First-principles data

Crystal; Symmetry; System; Theory; ¹⁷O principal hyperfine coupling constant (smallest in magnitude) [MHz]; Intermediate-magnitude principal value of the ¹⁷O hyperfine tensor [MHz]; ¹⁷O principal hyperfine coupling constant (largest in magnitude) [MHz]; Core correction A1c to the ¹⁷O Fermi-contact hyperfine coupling [MHz]
α-quartz SiO2; P3221; As on Si's site next to C on O's site, charge 0, spin 1/2, about C1 symmetry, nucleus: O with 1 Si at 1.61 Å and 1 As at 1.80 Å, 2.74 Å from the atom with the most spin; HSE06; -9.07; -10.0; -25.3; 3.73